DFT results

N_O with added H near the a-Al2O3/a-InGaZn4O7 interface, 6.4 Å from interface 1 on the amorphous InGaZn4O7 side by DFT-HSE06 (remark: one site in one model) -> total spin moment in charge state +1 1 Bohr magnetons, largest Hirshfeld atomic magnetic moment, on N, in charge state +1 0.65 Bohr magnetons